Calculated properties

PET-MAD-S 1.6 (machine-learned potential) run on Ba8ZnCd3 (C2/m) finished: Hill-averaged shear modulus GH = 9.28 GPa, Young's modulus E in the Hill approximation = 22.94 GPa, max. Γ phonon freq. (computed cell) = 94.04 1/cm, mixing energy relative to Ba2Zn and Ba2Cd in the I4/mmm structure = 4.218 meV/atom, polycrystalline Poisson's ratio ν (Hill average) = 0.236, polycrystalline longitudinal elastic wave velocity vl = 2.428 km s⁻¹
HSE run on Sn3Ge4C (P3m1), at 3 GPa finished: density of states within about 0.2 eV of the Fermi energy = 0.083 states/eV per atom
GGA-PBEsol run on ZrTi3Si4 (Cm), [100] axis strained uniaxially by +1% finished: computed Eg = 0.00 eV
optB88-vdW run on GeP2 (Pa-3) finished: volume per atom = 19.1 Å³ per atom